DFT results

Q: What does r2SCAN meta-GGA give for Ca2Pt4AlSi3 (No. 115)?
A: The volume-specific absorption cross-section σ_abs/V of a small sphere in H₂O (400–700 nm) is 28 μm²/μm³ and the volume-specific absorption cross-section σ_abs/V of a small sphere in H₂O (700–1350 nm) is 5.2 μm²/μm³.